Simulation summary

1. La2Au4AgPb [R-3m]: GGA-PBE volume 23.9 Å³ per atom
2. Zr4In2BO [P-3m1], at 8 GPa: GGA-PBE density of states at the Fermi level 0.475 states/eV per atom
3. Li2Mn3NbO8 [C2/m]: PET-OMat-S (machine-learned potential) wavenumber of the lowest-lying optical phonon at the Brillouin zone centre (negative if imaginary) -195.7 cm⁻¹
4. Hg2Ga2SSe3, isolated sheet, cell parameters taken from In2Ga2SSe3: GGA-PBE (remark: doubtful) work function 5.98 eV
5. Au8O3S [P-42m]: MACE-MPA-0 (machine-learned potential) (remark: without LO-TO splitting) highest phonon wavenumber at q = 0 (without LO–TO splitting) 444 cm⁻¹
6. cubic BaTiO3 [Pm-3m], uniaxial strain ∥ [110]: +1%: GGA-PBEsol D_calc 6.099 g/cm3, average nearest-neighbour interatomic distance 2.156 Å, minimum first-shell distance around O 1.985 Å, longest O–X distance (X = first-shell neighbor) 1.999 Å, average strain perpendicular to the loading direction -0.222 % [measured: unstrained BaTiO3 (cubic, Pm-3m): density 6.02 g/cm³]
7. MoNbRe2 [C2/m]: GGA-PBE (remark: doubtful: it includes the strain energy of another functional's geometry) ΔH_f -0.02 eV atom⁻¹
8. Li2AgAl3O6 [C2/m], -1.6% isotropic strain within the (001) plane: GGA-PBE conduction-band effective mass 0.47 m0
9. ordered Sn0.125Si0.875 [P3m1]: MACE-MPA-0 (machine-learned potential) volume 22.2 Å³ per atom
10. Zr2Co12AlSn11 [P-6m2]: GGA-PBE calculated gap between occupied and unoccupied bands at the sampled k-points (may overestimate the band gap, reported as 0 below 0.1 eV) 0.00 eV
11. ZrSi2O6 [C222], -3% biaxial strain in the (100) plane: HSE06@PBE calculated E_g 6.79 eV
12. BAl3As4 [Amm2], -1.5% isotropic strain within the (100) plane: LDA conduction-band effective mass 0.17 m0